Simulation summary

CH$_3$OH* dissociation to CH$_2$OH* + H* at the (110) surface of molybdenum
functional: r2SCAN+rVV10//rev-vdW-DF2
remark: not checked against measurements
reaction energy (each species adsorbed separately): -0.66 eV

reaction C2H2* → 2 CH* on Al-terminated θ-CuAl2(001)
functional: optB88-vdW//rev-vdW-DF2
remark: not checked against measurements
reaction energy (each species adsorbed separately): -0.92 eV

bare TiN(100), reaction Ru(tmm)(CO)3 → RuC7H6O3* (in which its C bonds to the surface's N; Ru(tmm)(CO)3 = tricarbonyl(trimethylenemethane)ruthenium), 1.16 nm² cell
functional: r2SCAN+rVV10
remark: not checked against measurements
reaction energy (from the separated reactants to the adsorbed products): -1.32 eV

SiBr$_3$N(CH$_3$)$_2$_ads → SiBr$_2$N(CH$_3$)$_2$_ads + Br_ads on silicon-terminated tetragonal MoSi$_2$(112)
functional: optB88-vdW//rev-vdW-DF2
remark: not checked against measurements
reaction energy (each species adsorbed separately): -1.48 eV

organosilicate glass (SiCOH) with one methyl group to three Si (modelled as Si30C10O55H30), reaction Si-O + HCl → Si-Cl + H-O of one molecule with one Si-O bond, at one 1.62 Å bond picked for a low transition state, with the attacked Si bonded to 4 O, and the leaving O to 2 Si at an angle of 122° to the bond
functional: PBE0-D3(BJ) on r2SCAN+rVV10 geometries
remark: the same calculation in r2SCAN+rVV10 missed its lab check on reaction energies; the glass is a bond-switching model
reaction energy (from the free gas and the empty glass, negative if favourable): 0.19 eV

CH$_2$NHC* dissociation to CHNHC* + H* at the (10$\bar{1}$1) surface of ruthenium
functional: rev-vdW-DF2
remark: not checked against measurements
reaction energy (each species adsorbed separately): -0.29 eV

a-SiO$_2$ with an OH site density of 4.1 sites/nm², reaction O-[C3H9Si]* + Ru(EtCp)2 → O-Ru(EtCp)* + [C3H9Si]EtCp (Ru(EtCp)2 = bis(ethylcyclopentadienyl)ruthenium) at a full inhibitor layer of (dimethylamino)trimethylsilane (bound by SiMe3(NMe2) + H* → SiC3H9* + C2H7N; 2.8 per nm²), less one molecule per cell,, lateral cell area: 1.45 nm²
functional: HSE06-D3(BJ)//r2SCAN+rVV10
remark: not checked against measurements; one patch of a glass that a learned potential made; the slab has a lower form
reaction energy (from the separated reactants to the adsorbed products): 3.02 eV

0.50 ML O/W(110) in the (2×1) phase (3-fold hollow sites), reaction SiMe3(NMe2) → C5H14NSi* + H* (by C-H scission, on the surface's metal atoms; SiMe3(NMe2) = (dimethylamino)trimethylsilane), lateral cell area: 1.13 nm²
functional: rev-vdW-DF2//r2SCAN+rVV10
remark: not checked against measurements
reaction energy (from the separated reactants to the adsorbed products, with the surface annealed): -0.52 eV

fluorine-passivated Si(100)-2×1 surface with one fluorine atom on each dimer atom, etch step (*Si)2(*SiF)SiF + HF(g) → (*Si)2SiF2 + *SiHF (HF breaking the Si-Si dimer bond; doped with As; As in place of a subsurface Si, two bonds from the site), periodic slab with a lateral area of 1.18 nm²
functional: RPBE//r2SCAN+rVV10
remark: not checked against measurements; a state is metallic, and so sensitive to the k-mesh; for very heavy doping, and the dopant's effect is uncertain by about 0.1 eV
reaction energy (from the separated reactants to the product): -0.81 eV

surface reaction COOH(a) → CO(a) + OH(a) on NiSi(010) terminated by both Ni and Si atoms (cell with b < a < c)
functional: RPBE//rev-vdW-DF2
remark: not checked against measurements
reaction energy (each species adsorbed separately): -0.83 eV

O$_2$(ads) → 2 O(ads) on mixed-terminated (Al/Ir) IrAl(110)
functional: r2SCAN+rVV10//rev-vdW-DF2
remark: not checked against measurements
reaction energy (each species adsorbed separately): -4.50 eV

hydroxylated monoclinic HfO2(-111), with 2.3 terminal OH and 2.3 bridging OH per nm², reaction O-Hf(NMe2)3* → O-Hf(NMe2)(NMeCH2)* + HNMe2 (hydrogen transfer between ligands; following O-H* + Hf(NMe2)4 → O-Hf(NMe2)3* + HNMe2; the grafted Hf is bonded to two O of the surface), 1.31 nm² cell
functional: ωB97M-V//r2SCAN+rVV10
remark: not checked against measurements
reaction energy (to the separated products): 2.40 eV
reaction energy (to the adsorbed products, before desorption): 1.07 eV
desorption energy of the gaseous product: 1.33 eV

hydroxylated cubic bixbyite Y$_2$O$_3$(111) with 3.1 bridging OH groups per nm², reaction OH* + EtSH → SEt* + H2O (surface group's replacement), 1.94 nm² slab cell
functional: RPBE//r2SCAN+rVV10
remark: not checked against measurements; the product isn't quite the equation's
reaction energy (from the separated reactants to the separated products): 0.07 eV
reaction energy (from the separated reactants to the adsorbed products, before desorption): 0.05 eV
desorption energy of the gaseous product: 0.02 eV

reaction Cu(hfac)(cod)* → Cu(CF3C(O)CC(CF3)O)(cod)* + H* on Cu(111), cod: 1,5-cyclooctadiene, hfac: hexafluoroacetylacetonate
functional: RPBE//rev-vdW-DF2
remark: this method puts whole depositions too far uphill
reaction energy (each species adsorbed separately): 1.01 eV

otherwise clean Si(001)-2×1, with one P atom in the nearest like top site that isn't bonded to the site, reaction Cl* + H* → HCl(g) (recombinative desorption) at neighbouring atoms of two dimers in one row (Si-Cl and Si-H), 2.36 nm² cell
functional: HSE06-D3(BJ)//r2SCAN+rVV10
remark: not checked against measurements
reaction energy (to the separated products): 2.74 eV

CH$_4$(ad) → CH$_3$(ad) + H(ad) on Al/Ni-terminated NiAl(110) precovered with 12.8 × 10¹⁴ Al atoms/cm², simulation cell of 0.94 nm² in the surface plane
functional: r2SCAN+rVV10//rev-vdW-DF2
remark: not checked against measurements; the surface itself rearranges
reaction energy (each species adsorbed separately): 0.18 eV

the reaction CCHCHCHCCH2CH2CHO* + O* → CCHCHCHCCH2CH2CO* + OH* on Rh(111)
functional: rev-vdW-DF2
remark: not checked against measurements
reaction energy (each species adsorbed separately): -0.37 eV

the reaction cyclo[CH(SiH3)CHCHCHCH]* → (Cp)* + SiH3* on Si-terminated PtSi(011) (axes b < a < c)
functional: r2SCAN+rVV10//rev-vdW-DF2
remark: not checked against measurements
reaction energy (each species adsorbed separately): -0.16 eV

reaction Mo(NH2)Cp2* → MoCp2* + NH2* on Mo/N-terminated β-Mo2N(001)
functional: rev-vdW-DF2
remark: this method puts whole depositions too far uphill
reaction energy (each species adsorbed separately): -0.27 eV

the reaction SiCl3F* → SiCl3* + F* on Si-terminated tetragonal WSi2(112)
functional: RPBE//rev-vdW-DF2
remark: not checked against measurements
reaction energy (each species adsorbed separately): -1.25 eV

amorphous Al2O3, reaction Al-O + H2S → Al-SH + H-O of one molecule with one Al-O bond, at one 1.77 Å bond picked as typical, with the attacked Al bonded to 5 O, and the leaving O to 3 Al at angles of 127° and 130° to the bond
functional: rev-vdW-DF2 on r2SCAN+rVV10 geometries
remark: the same calculation in r2SCAN+rVV10 missed its lab check on reaction energies; a learned potential made the glass; other bonds change too; the search is unsure in glasses with a metal; the molecule falls apart with no barrier; the attacked bond doesn't fully break; includes a lasting rearrangement of the glass
reaction energy (from the free gas and the empty glass, negative if favourable): 3.85 eV

amorphous Si$_3$N$_4$ substrate covered with NH$_2$ at 4.3 per nm² and NH at 4.3 per nm², etch step (*N)2SiF2 + HF(g) → (*N)SiF3 + *NH (HF breaking the Si-N back bond; once the site has reacted with 1 HF; the site also has a dative bond to *NH), at the Si that starts bonded to F at 1.64, F at 1.68, N at 1.86, N at 1.96 and N at 1.97 Å, whose 1.86 Å bond breaks, 1.16 nm² cell
functional: rev-vdW-DF2//r2SCAN+rVV10
remark: not checked against measurements; its edge-sharing tetrahedra may be unusually reactive; one patch of a glass that a learned potential made; one site of one small amorphous model; the surface is metastable, as it has a lower form
reaction energy (from the separated reactants to the product): -0.65 eV

the reaction cyclo[CCCH2CH2CH(O)CHCH2CH2]* → cyclo[CCCH2CH2CCH(O)CH2CH2]* + H* on Ir(211)
functional: optB88-vdW//rev-vdW-DF2
remark: not checked against measurements
reaction energy (each species adsorbed separately): 0.13 eV

Si(111) surface with its remaining dangling bonds terminated by H, reaction Cl* + H* → HCl(g) (recombinative desorption) at two neighbouring top atoms (Ge-Cl and Ge-H), 1.15 nm² slab cell
functional: r2SCAN+rVV10
remark: not checked against measurements; a state with two lone dangling bonds may have a lower, spin-polarized form
reaction energy (to the separated products): 2.48 eV
reaction energy (to the adsorbed products, before desorption): 2.19 eV
desorption energy of the gaseous product: 0.29 eV

surface reaction RhCl$_2$(ads) + H(ads) → RhCl(ads) + HCl(ads) on the Si-terminated (011) surface of MnP-type RhSi (lattice parameters b < a < c)
functional: r2SCAN+rVV10//rev-vdW-DF2
remark: this method puts whole depositions too far uphill
reaction energy (each species adsorbed separately): 1.01 eV

a-TiO$_2$ with an OH site density of 4.1 sites/nm², reaction O-H* + MoCl5 → O-MoCl4* + HCl at a full inhibitor layer of trimethoxy(propyl)silane (bound by Si(nPr)(OMe)3 + H* → SiC5H13O2* + CH4O; 2.0 per nm²), lateral cell area: 1.46 nm²
functional: optB88-vdW//r2SCAN+rVV10
remark: not checked against measurements; one patch of a glass that a learned potential made; the separated products may be too high
reaction energy (from the separated reactants to the separated products): -0.09 eV